| formula | space group | case | functional | mean density of states in a window of roughly ±0.2 eV centred on E_F [states/eV per atom] |
|---|---|---|---|---|
| Mo2BC (molybdenum borocarbide) | Cmcm | (001) face, 9.1 Å film | BEEF-vdW | 0.534 |